{"compound": "HfNbMn₂", "space_group": "P4/mmm, tetragonal", "method": "r²SCAN", "density [g/cm³]": 10.66, "mean distance to the nearest neighbour [Å]": 2.662, "lattice constant a [Å]": 3.093, "lattice constant c [Å]": 6.207, "mean distance from Nb to its 8 nearest neighbours [Å]": 2.641}
{"compound": "Hf₃Pt₂Ni", "space_group": "P2₁/m, monoclinic", "method": "PBEsol", "formation energy [eV per atom]": -0.90}
{"compound": "USb₂O₆", "space_group": "C2/m, monoclinic", "method": "rVV10", "hole mass (harmonic mean over directions) [m_e]": 1.030}
{"compound": "In₂AlGaN₃As", "space_group": "P3m1, trigonal", "system": "2 + 2 superlattice", "method": "PBEsol", "volume [Å³ per atom]": 15.8}
{"compound": "Sc₃Bi₂Te", "space_group": "P3̄m1, trigonal", "method": "vdW-DF3-opt1", "remark": "doubtful: it includes the strain energy of another functional's geometry", "formation energy [eV per atom]": -0.91}
{"compound": "ordered Zn₀.₅Cd₀.₅Se", "space_group": "R3m, rhombohedral", "system": "2 + 2 superlattice", "method": "PET-MAD-S 1.6 (machine-learned potential)", "volume [Å³ per atom]": 25.7}
{"compound": "Nb₂Ni₃", "space_group": "P4/nmm, tetragonal", "method": "LDA", "remark": "doubtful: it includes the strain energy of another functional's geometry", "formation energy [eV per atom]": -0.22}
{"compound": "VFe₂NiPt", "space_group": "P2/m, monoclinic", "system": "1 + 1 superlattice", "method": "PBEsol+DMFT", "largest lasting moment of a d shell in the paramagnet [μB]": 1.364, "largest instantaneous moment of a d shell [μB]": 2.205, "mass enhancement of the quasiparticles": 2.399}
{"compound": "Ti3Nb3Si2", "space_group": "Pmm2", "system": "1 + 1 superlattice", "method": "r²SCAN", "reflectance at 589 nm [%]": 56.23, "refractive index at 589 nm": 3.575, "extinction coefficient at 589 nm": 3.427, "refractive index at 193 nm": 1.635, "extinction coefficient at 193 nm": 2.250}
{"compound": "CuAgIn₂Te₄", "space_group": "Pm, monoclinic", "system": "1 + 1 superlattice", "method": "r²SCAN", "formation energy [eV per atom]": -0.31}
{"compound": "Cu2AlB2", "space_group": "Cmmm", "method": "PET-OMat-S (machine-learned potential)", "volume [Å³ per atom]": 10.6}
{"compound": "In2SeS", "space_group": "P2/m", "system": "1 + 1 superlattice", "method": "r²SCAN", "calculated band gap [eV]": 1.46}
{"compound": "ordered HfZrCSe₀.₅S₀.₅", "space_group": "P6̄m2, hexagonal", "system": "3 + 3 superlattice", "method": "HSE06", "formation energy [eV per atom]": -1.44}
{"compound": "NaCl-type cadmium sulphide", "lab value": "CdS (P63mc): band gap 2.4 eV (bulk)", "method": "HSE06", "calculated band gap [eV]": 1.23}
{"compound": "CrFeCoRu", "space_group": "I4̄m2, tetragonal", "system": "1 + 1 superlattice", "method": "PBEsol", "remark": "doubtful", "density [g/cm³]": 9.835, "mean distance to the nearest neighbour [Å]": 2.514, "lattice constant a [Å]": 3.579, "lattice constant c [Å]": 7.062, "mean distance from Fe to its 12 nearest neighbours [Å]": 2.519, "mean distance from Co to its 12 nearest neighbours [Å]": 2.519}
{"compound": "ZrTl₃Cd₃", "space_group": "R3m, rhombohedral", "system": "2 + 2 superlattice", "method": "PBEsol", "density of states within about 0.4 eV of the Fermi level [states/eV per atom]": 0.418}
{"compound": "scandium(III) telluride (Sc₂Te₃)", "space_group": "I4₁md, tetragonal", "method": "PBEsol", "remark": "doubtful", "electron effective mass [electron masses]": 1.66}
{"compound": "HfMoTa₂O₈", "space_group": "P2/m, monoclinic", "system": "2 + 2 superlattice", "method": "rev-vdW-DF2", "formation energy [eV per atom]": -2.64}
{"compound": "Mg2Pt2AlGa", "space_group": "P-6m2", "system": "1 + 1 superlattice", "method": "PBEsol", "density of states within about 0.4 eV of the Fermi level [states/eV per atom]": 0.304}
{"compound": "PdPtSe₄", "space_group": "Pca2₁, orthorhombic", "system": "2 + 2 superlattice", "method": "r²SCAN", "formation energy [eV per atom]": -0.23}
{"compound": "C15 GdAl₂", "method": "r²SCAN", "volume [Å³ per atom]": 20.4}
{"compound": "Er₂Ir₃Ga", "space_group": "R3̄m, rhombohedral", "method": "r²SCAN+SOC", "magnetic moment [μB per atom]": 0.97}
{"compound": "AgInSeS", "space_group": "P3m1, trigonal", "system": "3 + 3 superlattice", "method": "HSE06", "formation energy [eV per atom]": -0.45}
{"compound": "NdPt₂SiGe", "space_group": "I4mm, tetragonal", "system": "1 + 1 superlattice", "method": "r²SCAN", "density of states within about 0.4 eV of the Fermi level [states/eV per atom]": 1.162, "spin polarisation near the Fermi level [%]": 47.33, "largest spin moment on one atom [μB]": 3.019}